Computed values

| Formula | Space group | Case | Method | Remark | Result |
|---|---|---|---|---|---|
| amorphous SiO2 with 4.1 OH per nm² | - | band of the rock of CH3 bonded to N (the 2nd highest in wavenumber of 3 such; one mode per cell) at the reacting site before the step O-H* + (O)2Hf(C5H5)(NMe2)* → (O)3Hf(C5H5)* + HNMe2 (earlier: HfCp(NMe2)3 binds at O-H and loses NMe2 as HNMe2, then the grafted group loses NMe2 as HNMe2 to another O-H), 1.5 nm² cell | rev-vdW-DF2 | such values missed their lab check in r2SCAN+rVV10; one small patch, and a learned potential made the glass | harm. freq. 1111 cm^-1 |
| aminated m-HfO2(001) carrying 3.8 μ2-NH2 and 3.8 μ2-OH per nm² | - | band of the bend of OH bonded to two Hf (the higher in wavenumber of 2 such; 3 modes per cell) at the reacting site before the step N-H* + MoO2Cl2 → N-MoO2Cl* + HCl, 1.1 nm² cell | DFT-PBEsol | such values missed their lab check in r2SCAN+rVV10 | intensity-weighted mean harmonic frequency 1205 cm^-1 |
| hexagonal La2O3 | P-3m1 | Al dopant on a La site paired with a Zr dopant on a La site (AlLa–ZrLa), charge +1, C1 but nearly Cs symmetry, local vibrational mode: the highest of 4 found about its light atoms | PBEsol at r²SCAN's lattice | its lab check passed, but had no case like this | harm. freq. 689 cm^-1 |
| clean Ru(0001) | - | band of the in-plane vibration of H bonded to three Ru (2 modes per cell) at the reacting site after the step Me* → CH2* + H* (earlier: Me is adsorbed alone), 1.0 nm² cell | DFT-PBEsol | such values missed their lab check in r2SCAN+rVV10; the product may have lower forms | intensity-weighted mean harmonic frequency 782 cm^-1 |
| (2×1) Si(001) with H termination everywhere else | - | band of the antisymmetric deformation of SiH3 bonded to Ge (2 modes per cell) at the reacting site after the step SiH3CH3(g) → SiH3* + CH3* (at the two atoms of one dimer (bare Si and bare Ge)), 2.4 nm² cell | DFT-PBEsol | the product may have lower forms | intensity-weighted mean harmonic frequency 889 cm^-1 |
| β-phase Si3N4 (0001) surface with areal densities of 6.0 NH2/nm² and 6.0 NH/nm² | - | band of the scissor of NH2 bonded to Si (mixed with the scissor of NH2 bonded to Hf; scissor of NH2 bonded to Hf and Si; 4 modes per cell) at the reacting site after the step N-HfCl(NH2)2* + NH3 → N-Hf(NH2)3* + HCl (earlier: HfCl4 binds at N-H and loses Cl as HCl, then NH3 replaces the grafted group's Cl with NH2, releasing HCl (twice)), 1.5 nm² cell | rev-vdW-DF2 | such values missed their lab check in r2SCAN+rVV10; the product may have lower forms | intensity-weighted mean harmonic frequency 1531 cm^-1 |
| bare InAs(110) | - | band of the symmetric C-H stretch of CH3 bonded to Si (3 modes per cell) at the reacting site after the step SiMe3(NMe2) → SiMe3* + NMe2*, 1.6 nm² cell | DFT-PBEsol | the product may have lower forms | intensity-weighted mean harmonic frequency 2914 cm^-1 |
| sapphire (Al2O3) | - | C dopant on an Al site paired with a Si dopant on an Al site (CAl–SiAl), charge -1, C1 symmetry, local vibrational mode: the 3rd highest of 5 | RPBE at r²SCAN's lattice | its lab check passed, but had no case like this | harm. freq. 999 cm^-1 |
| bare Mo(110) | - | band of the B-Cl stretch of Cl bonded to B and two Mo (mixed with the Mo-B stretch of B bonded to two Cl and three Mo; B-Cl stretch of Cl bonded to B and Mo; one mode per cell) at the reacting site after the step BCl3 → BCl2* + Cl*, 1.1 nm² cell | r²SCAN+rVV10 | such values missed their lab check in r2SCAN+rVV10; the product may have lower forms | harm. freq. 537 cm^-1 |
| indium phosphide InP | - | B dopant on an In site paired with the H interstitial (B_In–H_i), charge -1, C3v symmetry, local vibrational mode: the 2nd highest of 7 found about its light atoms, a bend or wag of H across its bond to B, 2-fold degenerate | PBEsol at r²SCAN's lattice | the defect has a further local mode, which wasn't calculated | harmonic wavenumber for a supercell of 64 lattice sites with single-k-point sampling 907 cm^-1 |
| hydroxyl-covered monoclinic ZrO2(001) with 7.5 bridged OH groups per nm² | - | band of the antisymmetric Zr-O stretch of OH bonded to two Zr (2 modes per cell) at the reacting site after the step O-H* + MoO2Cl2 → O-MoO2Cl* + HCl, 1.1 nm² cell | rev-vdW-DF2 | such values missed their lab check in r2SCAN+rVV10; the product may have lower forms; less sure, as it couples to atoms that were held | intensity-weighted mean harmonic frequency 509 cm^-1 |
| amorphous InGaZnO4 with 6.9 OH per nm² | - | band of the umbrella of CH3 bonded to Al (2 modes per cell) at the reacting site before the step O-H* + O-AlMe2* → (O)2AlMe* + CH4 (earlier: AlMe3 monomer binds at O-H and loses Me as CH4), 1.2 nm² cell | DFT-PBEsol | such values missed their lab check in r2SCAN+rVV10; one small patch, and a learned potential made the glass | intensity-weighted mean harmonic frequency 1135 cm^-1 |
| W(110)-(2×1)-O with O in threefold hollows at half-monolayer coverage | - | band of the Hf-O stretch of O bonded to Hf and two W (mixed with the W-O stretch of O bonded to Hf and two W; one mode per cell) at the reacting site after the step HfCl4 → HfCl3* + Cl*, 1.1 nm² cell | DFT-PBEsol | such values missed their lab check in r2SCAN+rVV10; the product may have lower forms | harm. freq. 643 cm^-1 |
| CuAu-I ordered In0.5Ga0.5As | - | Zn dopant on a Ga site paired with the H interstitial (Zn_Ga–H_i), In and Ga in alternate (001) planes (the real alloy is mostly random), charge 0, Cs symmetry, local vibrational mode: the highest of 3, mainly a stretch of As-H | PBEsol at r²SCAN's lattice | - | harmonic wavenumber for a supercell of 64 lattice sites with single-k-point sampling 1988 cm^-1 |
| GaN(10-10) surface with each top-layer Ga capped by one NH2 and each top-layer N by one H | - | band of the rock of NH2 bonded to Ga (mixed with the wag of NH2 bonded to Ga and Hf; twist of NH2 bonded to Ga and Hf; the higher in wavenumber of 2 such; one mode per cell) at the reacting site after the step N-H* + HfCl4 → N-HfCl3* + HCl, 1.0 nm² cell | DFT-PBEsol | the product may have lower forms | harm. freq. 948 cm^-1 |
| clean Ir(111) | - | band of the symmetric C-H stretch of CH2 bonded to C and Ir (mixed with the antisymmetric C-H stretch of CH3 bonded to C; one mode per cell) at the reacting site after the step ZnEt2 → ZnEt* + Et*, 1.0 nm² cell | rev-vdW-DF2 | such values missed their lab check in r2SCAN+rVV10; the product may have lower forms | harm. freq. 2922 cm^-1 |
| gallium arsenide GaAs | - | Ga on the As site paired with the Li interstitial (Ga_As–Li_i), charge -1, C3v symmetry, local vibrational mode: the highest of 3, mainly a stretch of Ga-Li | HSE06 at r²SCAN's lattice | - | harmonic wavenumber for a supercell of 64 lattice sites with single-k-point sampling 409 cm^-1 |
| 4H-SiC | - | C on the Si site paired with a vanadium dopant on a Si site, 4H polytype, charge +1, Cs symmetry, local vibrational mode: the highest of 6 found about its light atoms, mostly of atoms other than the defect's C, in a phonon gap | RPBE at r²SCAN's lattice | its lab check passed, but had no case like this; the defect has a further local mode, which wasn't calculated | harm. freq. 703 cm^-1 |
| cubic Y2O3 | - | N dopant on an O site paired with a Si dopant on an Y site (NO–SiY), charge +2, C1 symmetry, local vibrational mode: the highest of 5, shared by the defect's Si and N | HSE06 at r²SCAN's lattice | its lab check passed, but had no case like this | harm. freq. 889 cm^-1 |